DFT results

At the r²SCAN level, Cu2CdSiS2Te2 (C2) shows an electron effective mass of 0.15 m_e.
According to r²SCAN, YZn3InO6 (R3m) has an electron effective mass of 0.23 m_e.
At the BLYP level, Rb2K2HgP2 (R-3m) shows an electron effective mass of 0.28 m_e.
According to LDA, NaLiSe (P4_2/mmc) has an electron effective mass of 0.24 m_e.